Simulation summary

- LuAlO3 in Imma: hybrid DFT (HSE06) calculated largest energy gap near the Fermi level 6.299 eV, calculated energy gap between occupied and unoccupied states 6.299 eV
- L12 Au3Cu, silver-on-gold substitution (Ag_Au), sublattice concentration 1/24: DFT (r2SCAN) length of lattice vector a 4.011 Å, average nearest-neighbor distance at the 12-coordinate dopant site 2.834 Å, relative change in mean atomic volume -0.067 %